Simulation summary

Within HSE06+D3, rhombohedral H4SnNCl3 in No. 146 (at 4.5 GPa) is found to have a lowest ω_opt(Γ) (< 0 if imaginary) of 45.64 cm^-1.

Within BEEF-vdW, Ag2ZnSnTe4 in I-42m is found to have a mean atomic volume of 34.2 Å3/atom.

Within MACE-MPA-0 (machine-learned potential), tetragonal V3O4 in No. 139 is found to have a mean atomic volume of 11.0 Å3/atom.

Within OFR2, tetragonal Ni5Ag in No. 123 is found to have a formation enthalpy of 0.13 eV atom⁻¹.